Simulation summary

1. YNiAl2 (010) [Cmcm], spin-paired calculation: DFT-r2SCAN E_surf 1.4 J/m^2
2. Ti3ZnO (011) [Cmcm]: DFT-r2SCAN E_surf 2.1 J/m^2